Q: What does r2SCAN meta-GGA give for trigonal MgO6RhTe (P-31c)?
A: The Rh 4d contribution to N(E_F) in states per eV per Rh atom is 1.52, the Te 5s contribution to N(E_F) in states per eV per Te atom is 0.015, the Te 5p contribution to N(E_F) in states per eV per Te atom is 0.023 and the O 2p contribution to N(E_F) in states per eV per O atom is 0.24.

Task: estimate the r2SCAN meta-GGA result for hexagonal NSn3Ti5 (P6_3/mcm).
Answer: Ti 3d contribution to N(E_F) in states per eV per Ti atom 1.11, Sn 5s contribution to N(E_F) in states per eV per Sn atom 0.007, Sn 5p contribution to N(E_F) in states per eV per Sn atom 0.11 and N 2p contribution to N(E_F) in states per eV per N atom 0.11

Task: estimate the r2SCAN meta-GGA result for hexagonal GeRh6Sb3Sr (P-6m2).
Answer: Sr 4d contribution to N(E_F) in states per eV per Sr atom 0.21, Rh 4d contribution to N(E_F) in states per eV per Rh atom 0.55, Ge 4s contribution to N(E_F) in states per eV per Ge atom 0.031, Ge 4p contribution to N(E_F) in states per eV per Ge atom 0.15, Sb 5s contribution to N(E_F) in states per eV per Sb atom 0.031 and Sb 5p contribution to N(E_F) in states per eV per Sb atom 0.27

Task: estimate the r2SCAN meta-GGA result for hexagonal AlCe3.
Answer: Ce 5d contribution to N(E_F) in states per eV per Ce atom 0.62, Ce 4f contribution to N(E_F) in states per eV per Ce atom 1.60 and Al 3p contribution to N(E_F) in states per eV per Al atom 0.20

Q: What does r2SCAN meta-GGA give for tetragonal CuGa2Ni9 (P4/mmm)?
A: The Ni 3d contribution to N(E_F) in states per eV per Ni atom is 0.70, the Cu 3d contribution to N(E_F) in states per eV per Cu atom is 0.36, the Ga 4s contribution to N(E_F) in states per eV per Ga atom is 0.11 and the Ga 4p contribution to N(E_F) in states per eV per Ga atom is 0.15.

Task: estimate the r2SCAN meta-GGA result for tetragonal CuSc4Zn (P4/mmm).
Answer: Sc 3d contribution to N(E_F) in states per eV per Sc atom 0.95, Cu 3d contribution to N(E_F) in states per eV per Cu atom 0.12 and Zn 3d contribution to N(E_F) in states per eV per Zn atom 0.014

Q: What does r2SCAN meta-GGA give for hexagonal C2GeNb4Zn (P-6m2)?
A: The Nb 4d contribution to N(E_F) in states per eV per Nb atom is 0.71, the Zn 3d contribution to N(E_F) in states per eV per Zn atom is 0.020, the Ge 4s contribution to N(E_F) in states per eV per Ge atom is 0.006, the Ge 4p contribution to N(E_F) in states per eV per Ge atom is 0.42 and the C 2p contribution to N(E_F) in states per eV per C atom is 0.046.

Task: estimate the r2SCAN meta-GGA result for tetragonal Ru5Ti4Zr (P4/mmm).
Answer: Zr 4d contribution to N(E_F) in states per eV per Zr atom 0.28, Ti 3d contribution to N(E_F) in states per eV per Ti atom 0.27 and Ru 4d contribution to N(E_F) in states per eV per Ru atom 0.12

Task: estimate the r2SCAN meta-GGA result for Pd5CuAu6 (Immm).
Answer: Pd 4d contribution to N(E_F) in states per eV per Pd atom 0.58, Cu 3d contribution to N(E_F) in states per eV per Cu atom 0.10 and Au 5d contribution to N(E_F) in states per eV per Au atom 0.13

Q: What does r2SCAN meta-GGA give for hexagonal GeRhTa (P-6m2)?
A: The Ta 5d contribution to N(E_F) in states per eV per Ta atom is 0.34, the Rh 4d contribution to N(E_F) in states per eV per Rh atom is 0.17, the Ge 4s contribution to N(E_F) in states per eV per Ge atom is 0.010 and the Ge 4p contribution to N(E_F) in states per eV per Ge atom is 0.067.

Q: What does r²SCAN+rVV10 give for Y4CuTe2Se (P2/m)?
A: The Y 4d contribution to N(E_F) in states per eV per Y atom is 0.99, the Cu 3d contribution to N(E_F) in states per eV per Cu atom is 0.086, the Te 5s contribution to N(E_F) in states per eV per Te atom is 0.005, the Te 5p contribution to N(E_F) in states per eV per Te atom is 0.13 and the Se 4p contribution to N(E_F) in states per eV per Se atom is 0.056.

Task: estimate the r2SCAN meta-GGA result for monoclinic B2PtRh3 (Pm).
Answer: Rh 4d contribution to N(E_F) in states per eV per Rh atom 0.94, Pt 5d contribution to N(E_F) in states per eV per Pt atom 0.48 and B 2p contribution to N(E_F) in states per eV per B atom 0.079

Task: estimate the r2SCAN meta-GGA result for orthorhombic Ag5Au2Bi (Immm).
Answer: Ag 4d contribution to N(E_F) in states per eV per Ag atom 0.037, Au 5d contribution to N(E_F) in states per eV per Au atom 0.071, Bi 6s contribution to N(E_F) in states per eV per Bi atom 0.041 and Bi 6p contribution to N(E_F) in states per eV per Bi atom 0.50

Task: estimate the r²SCAN+rVV10 result for RbRhUSe3 (Cmcm).
Answer: Rh 4d contribution to N(E_F) in states per eV per Rh atom 0.66, U 6d contribution to N(E_F) in states per eV per U atom 0.078, U 5f contribution to N(E_F) in states per eV per U atom 1.04 and Se 4p contribution to N(E_F) in states per eV per Se atom 0.095

Q: What does r2SCAN meta-GGA give for cubic NRe2Zr4 (Fd-3m)?
A: The Zr 4d contribution to N(E_F) in states per eV per Zr atom is 0.54, the Re 5d contribution to N(E_F) in states per eV per Re atom is 0.57 and the N 2p contribution to N(E_F) in states per eV per N atom is 0.070.

Q: What does r2SCAN meta-GGA give for tetragonal Au4HfZn3 (P4/mmm)?
A: The Hf 5d contribution to N(E_F) in states per eV per Hf atom is 1.25, the Au 5d contribution to N(E_F) in states per eV per Au atom is 0.099 and the Zn 3d contribution to N(E_F) in states per eV per Zn atom is 0.006.

Task: estimate the r2SCAN meta-GGA result for VPtGa (P21/m).
Answer: V 3d contribution to N(E_F) in states per eV per V atom 0.72, Pt 5d contribution to N(E_F) in states per eV per Pt atom 0.25, Ga 4s contribution to N(E_F) in states per eV per Ga atom 0.026 and Ga 4p contribution to N(E_F) in states per eV per Ga atom 0.24

Q: What does r2SCAN meta-GGA give for orthorhombic BiIrO8Zn2 (Cmmm)?
A: The Bi 6s contribution to N(E_F) in states per eV per Bi atom is 0.003, the Bi 6p contribution to N(E_F) in states per eV per Bi atom is 0.010, the Zn 3d contribution to N(E_F) in states per eV per Zn atom is 0.043, the Ir 5d contribution to N(E_F) in states per eV per Ir atom is 0.44 and the O 2p contribution to N(E_F) in states per eV per O atom is 0.13.

Q: What does r²SCAN+rVV10 give for rhombohedral Ac2BrIr (R-3m)?
A: The Ac 6d contribution to N(E_F) in states per eV per Ac atom is 0.31, the Ac 5f contribution to N(E_F) in states per eV per Ac atom is 0.049, the Ir 5d contribution to N(E_F) in states per eV per Ir atom is 0.045 and the Br 4p contribution to N(E_F) in states per eV per Br atom is 0.016.

Task: estimate the r²SCAN+rVV10 result for monoclinic Ce2MgRb3S6 (C2/m).
Answer: Ce 5d contribution to N(E_F) in states per eV per Ce atom 0.006, Ce 4f contribution to N(E_F) in states per eV per Ce atom 5.24 and S 3p contribution to N(E_F) in states per eV per S atom 0.003

Task: estimate the r2SCAN meta-GGA result for tetragonal CaIr2TaTi (I-4m2).
Answer: Ca 3d contribution to N(E_F) in states per eV per Ca atom 0.33, Ti 3d contribution to N(E_F) in states per eV per Ti atom 0.91, Ta 5d contribution to N(E_F) in states per eV per Ta atom 0.83 and Ir 5d contribution to N(E_F) in states per eV per Ir atom 0.21

Task: estimate the r2SCAN meta-GGA result for monoclinic Bi2La5O12 (C2/m).
Answer: La 5d contribution to N(E_F) in states per eV per La atom 0.021, La 4f contribution to N(E_F) in states per eV per La atom 0.013, Bi 6s contribution to N(E_F) in states per eV per Bi atom 0.31, Bi 6p contribution to N(E_F) in states per eV per Bi atom 0.003 and O 2p contribution to N(E_F) in states per eV per O atom 0.11

Q: What does r2SCAN meta-GGA give for cubic AuCaInLa (F-43m)?
A: The Ca 3d contribution to N(E_F) in states per eV per Ca atom is 0.34, the La 5d contribution to N(E_F) in states per eV per La atom is 0.75, the La 4f contribution to N(E_F) in states per eV per La atom is 0.12, the Au 5d contribution to N(E_F) in states per eV per Au atom is 0.14, the In 5s contribution to N(E_F) in states per eV per In atom is 0.027 and the In 5p contribution to N(E_F) in states per eV per In atom is 1.01.

Q: What does r²SCAN+U+rVV10 give for monoclinic Br6KV2 (C2/m)?
A: The V 3d contribution to N(E_F) in states per eV per V atom is 1.50 and the Br 4p contribution to N(E_F) in states per eV per Br atom is 0.11.

Q: What does r2SCAN meta-GGA give for orthorhombic CuNi2Sr2 (Immm)?
A: The Sr 4d contribution to N(E_F) in states per eV per Sr atom is 0.25, the Ni 3d contribution to N(E_F) in states per eV per Ni atom is 0.40 and the Cu 3d contribution to N(E_F) in states per eV per Cu atom is 0.098.

Task: estimate the r2SCAN meta-GGA result for tetragonal As4AuCa2Cu3 (P-4m2).
Answer: Ca 3d contribution to N(E_F) in states per eV per Ca atom 0.16, Cu 3d contribution to N(E_F) in states per eV per Cu atom 0.18, Au 5d contribution to N(E_F) in states per eV per Au atom 0.18, As 4s contribution to N(E_F) in states per eV per As atom 0.028 and As 4p contribution to N(E_F) in states per eV per As atom 0.46

Task: estimate the r2SCAN meta-GGA result for orthorhombic PtY6Zn5 (Cmmm).
Answer: Y 4d contribution to N(E_F) in states per eV per Y atom 0.97, Pt 5d contribution to N(E_F) in states per eV per Pt atom 0.12 and Zn 3d contribution to N(E_F) in states per eV per Zn atom 0.015

Task: estimate the r2SCAN meta-GGA result for tetragonal Cu3La2RuSn4 (P-4m2).
Answer: La 5d contribution to N(E_F) in states per eV per La atom 0.57, La 4f contribution to N(E_F) in states per eV per La atom 0.081, Ru 4d contribution to N(E_F) in states per eV per Ru atom 0.81, Cu 3d contribution to N(E_F) in states per eV per Cu atom 0.085, Sn 5s contribution to N(E_F) in states per eV per Sn atom 0.045 and Sn 5p contribution to N(E_F) in states per eV per Sn atom 0.26

Task: estimate the r2SCAN meta-GGA result for monoclinic Mg3NiSi3 (C2/m).
Answer: Ni 3d contribution to N(E_F) in states per eV per Ni atom 0.41 and Si 3p contribution to N(E_F) in states per eV per Si atom 0.37

Q: What does r2SCAN meta-GGA give for Sc3OsZn2 (Cmmm)?
A: The Sc 3d contribution to N(E_F) in states per eV per Sc atom is 0.47, the Os 5d contribution to N(E_F) in states per eV per Os atom is 0.17 and the Zn 3d contribution to N(E_F) in states per eV per Zn atom is 0.011.

Q: What does r2SCAN meta-GGA give for Sc2Au3Ga5 (Cmc21)?
A: The Sc 3d contribution to N(E_F) in states per eV per Sc atom is 0.52, the Au 5d contribution to N(E_F) in states per eV per Au atom is 0.053, the Ga 4s contribution to N(E_F) in states per eV per Ga atom is 0.034 and the Ga 4p contribution to N(E_F) in states per eV per Ga atom is 0.19.

Q: What does r2SCAN meta-GGA give for trigonal As2CaNi2 (P-3m1)?
A: The Ca 3d contribution to N(E_F) in states per eV per Ca atom is 0.29, the Ni 3d contribution to N(E_F) in states per eV per Ni atom is 0.71, the As 4s contribution to N(E_F) in states per eV per As atom is 0.026 and the As 4p contribution to N(E_F) in states per eV per As atom is 0.49.